DFT results

At the r²SCAN+rVV10 level, AsFZr (space group P-3m1) shows a volume of 17 Å³ per atom. At the HSE06+D3 level, MoO4Sn2 (space group P42/m) shows a volume of 15 Å³ per atom. According to r²SCAN+rVV10, O2SeZn3 (space group Cmc21) has a volume of 14 Å³ per atom. At the r2SCAN level, CrThN2 (space group P4/mmm) shows a volume of 13 Å³ per atom. At the r2SCAN level, Ca3Ru (space group R-3m) shows a volume of 36 Å³ per atom. At the r²SCAN+rVV10 level, Sc2Se6SiSn (space group P-1) shows a volume of 25 Å³ per atom. According to r²SCAN+rVV10, BaN3NbSn (space group Pna21) has a volume of 19 Å³ per atom. At the r²SCAN+rVV10 level, Cu2HgRuSe4 (space group P21) shows a volume of 19 Å³ per atom.